GeSi2N4 (Pm, No. 6), -0.75% biaxial strain parallel to (010) / HSE06@PBE / calculated VBM–CBM gap 5.1 eV